{"compound": "Zr32CuC31", "space_group": "Pm-3m", "system": "spin-restricted", "method": "r²SCAN", "ΔHf [eV per atom]": -0.9}
{"compound": "Si6Se", "space_group": "I-4m2", "method": "r2SCAN+rVV10", "ΔHf [eV per atom]": -0.1}
{"compound": "Mg12Zn3ReTe16", "space_group": "I-43m", "method": "r2SCAN+rVV10", "ΔHf [eV per atom]": -0.7}
{"compound": "Al3SbP2", "space_group": "P-4m2", "method": "r2SCAN+rVV10", "ΔHf [eV per atom]": -0.5}
{"compound": "Ru11TcO47Br", "space_group": "P1", "method": "optB86b-vdW", "ΔHf [eV per atom]": -0.8}
{"compound": "La3Dy3Cu2Si2S14", "space_group": "P3", "method": "r2SCAN+rVV10", "ΔHf [eV per atom]": -1.8}
{"compound": "Cd5Sn3Ge2N10", "space_group": "I-4", "method": "r²SCAN", "ΔHf [eV per atom]": 0.0}
{"compound": "Mn5O6(TeO3)2", "space_group": "P-1", "method": "r2SCAN+U+rVV10", "ΔHf [eV per atom]": -1.7}
{"compound": "Zr4MoC4N", "space_group": "P63/mmc", "method": "r²SCAN", "ΔHf [eV per atom]": -1.0}
{"compound": "NiMoO4", "space_group": "Cmcm", "method": "r2SCAN+U+rVV10", "ΔHf [eV per atom]": -1.7, "expt.": "NiMoO4 (C2/m): formation enthalpy -251.3 kcal/mol (298 K)"}
{"compound": "SeO2", "space_group": "Ama2", "method": "r²SCAN", "ΔHf [eV per atom]": -0.7, "expt.": "SeO2 (P42/mbc): formation enthalpy -236.1 kJ/mol (298 K)"}
{"compound": "Ho4PtTl", "space_group": "F-43m", "method": "r²SCAN", "ΔHf [eV per atom]": -0.7}
{"compound": "ZnPtO2", "space_group": "Pmmm", "method": "r²SCAN", "ΔHf [eV per atom]": -0.8}
{"compound": "AlP", "space_group": "P6cc", "method": "r²SCAN", "ΔHf [eV per atom]": -0.6, "expt.": "AlP (zinc blende, F-43m): formation enthalpy -167 kJ/mol (298 K)"}
{"compound": "Ca2Au2O7", "space_group": "Fd-3m", "method": "r²SCAN", "ΔHf [eV per atom]": -1.2}
{"compound": "Hf5Pb2B8", "space_group": "R-3m", "method": "r²SCAN", "ΔHf [eV per atom]": -0.8}